Calculated properties

A neutral Ag-on-Cu antisite defect (site 1 of 6) in Ag5Cu6Al (Cm, #8) (36-site supercell, all Δμ = 0 relative to the elemental phases) was studied in r²SCAN, where its formation energy equals 0.4 eV.
Within r²SCAN, a neutral Hf-on-Sb antisite in HfRuSb (F-43m) (24-atom cell, from the pure elements) is found to have a formation energy of 0.4 eV.
A neutral vacancy on the S sublattice (site 1 of 8) in HgZn7S8 (Cm, #8) (32-site supercell, all Δμ = 0 relative to the elemental phases) was studied in r²SCAN, where its formation energy equals 4.2 eV.
A neutral Tl interstitial in TlNiGaF6 (P312, #149) (27-site supercell, all Δμ = 0 relative to the elemental phases) was studied in r2SCAN+rVV10, where its formation energy equals 1.6 eV.
Within r²SCAN, a neutral Zr interstitial in Zr2Cu2GeSiP2 (P-4m2, #115) (32-site supercell, all Δμ = 0 relative to the elemental phases) is found to have a formation energy of 5.0 eV.
A neutral vacancy on the As sublattice (4-fold site) in Sr2Pd4GeAs3 (P-4m2, #115) (30-site supercell, all Δμ = 0 relative to the elemental phases) was studied in AM05 (remark: doubtful: it includes the strain energy of another functional's geometry), where its formation energy equals 1.7 eV.
A neutral vacancy on the O sublattice (4-fold site) in K4RuN6O12 (R-3, #148) (46-site supercell, all Δμ = 0 relative to the elemental phases) was studied in HSE06 (remark: doubtful: it includes the strain energy of another functional's geometry), where its formation energy equals 2.5 eV.
A neutral vacancy on the In sublattice (next to 1 As and 3 P) in In4P3As (Pmm2, #25) (32-site supercell, all Δμ = 0 relative to the elemental phases) was studied in PBEsol, where its formation energy equals 4.1 eV.
Within PBEsol, a neutral vacancy on the Se sublattice (site 4 of 5) in Be2Zn3Se5 (R3m, #160) (40-site supercell, all Δμ = 0 relative to the elemental phases) is found to have a formation energy of 5.0 eV.
Within SCAN+rVV10, a neutral Ag-on-Sr antisite defect in SrAg2Te2 (I4/mmm, #139) (25-site supercell, all Δμ = 0 relative to the elemental phases) is found to have a formation energy of 4.5 eV.
Within HSE06, a neutral K interstitial in K2AuSb (Cmcm, #63) (32-site supercell, all Δμ = 0 relative to the elemental phases) (remark: doubtful: it includes the strain energy of another functional's geometry) is found to have a formation energy of 1.8 eV.
A neutral vacancy on the Li sublattice in NaLi2AcP2 (P-3m1, #164) (54-site supercell, all Δμ = 0 relative to the elemental phases) was studied in r²SCAN, where its formation energy equals 1.9 eV.
Within PBEsol, a neutral Ir-on-Cr antisite defect in CrIr3 (P6_3/mmc, #194) (24-atom supercell, Ir-rich conditions) is found to have a formation energy of 0.5 eV.
Within HSE06, a neutral vacancy on the Ti sublattice (site 4 of 4) in Ti9ZnIn2 (P4/mmm, #123) (24-site supercell, all Δμ = 0 relative to the elemental phases) (remark: doubtful: it includes the strain energy of another functional's geometry) is found to have a formation energy of 2.1 eV.
A neutral Te vacancy (site 3 of 4) in Mo3VTe8 (Pmm2) (24-atom cell, from the pure elements) was studied in MACE-MPA-0 (machine-learned potential) (remark: doubtful: it includes the strain energy of another functional's geometry), where its formation energy equals 1.7 eV.
A neutral Cu vacancy (3-fold site) in Cu8O7 (I-4m2) (30-atom cell, Cu-rich) was studied in r²SCAN, where its formation energy equals 1.3 eV.
A neutral Zr-on-Zn antisite defect in ZrMoZn4 (F-43m, #216) (24-site supercell, all Δμ = 0 relative to the elemental phases) was studied in BEEF-vdW, where its formation energy equals 1.1 eV.
A neutral vacancy on the Ba sublattice in Ba2ZnGa4Ge3 (P-4m2, #115) (30-site supercell, all Δμ = 0 relative to the elemental phases) was studied in HSE06 (remark: doubtful: it includes the strain energy of another functional's geometry), where its formation energy equals 2.9 eV.
Within MACE-MPA-0 (machine-learned potential), a neutral Cu vacancy in RhCu (P4/nmm) (32-atom cell, Rh-rich) is found to have a formation energy of 1.3 eV.
A neutral vacancy on the Ga sublattice (site 1 of 4) in InGa4P2Sb3 (R3m, #160) (30-site supercell, all Δμ = 0 relative to the elemental phases) was studied in HSE06 (remark: doubtful: it includes the strain energy of another functional's geometry), where its formation energy equals 2.6 eV.
A neutral vacancy on the O sublattice (next to 2 Be) in Cs2BeO2 (C2/m, #12) (30-site supercell, all Δμ = 0 relative to the elemental phases) was studied in HSE06 (remark: doubtful: it includes the strain energy of another functional's geometry), where its formation energy equals 5.9 eV.
Within r2SCAN+rVV10, a neutral Co interstitial in Co2BiO6 (P-31m, #162) (27-site supercell, all Δμ = 0 relative to the elemental phases) is found to have a formation energy of -2.1 eV.
Within PET-OMAD-S (machine-learned potential), a neutral vacancy on the Ga sublattice (next to 4 Ga, 6 Ti and 2 V) in Ti5VGa6 (Immm, #71) (36-site supercell, all Δμ = 0 relative to the elemental phases) is found to have a formation energy of 2.5 eV.
Within PET-OMat-S (machine-learned potential), a neutral H interstitial in Sr4Zn3Si (Pmm2) (32-atom cell, from the pure elements) is found to have a formation energy of -0.5 eV.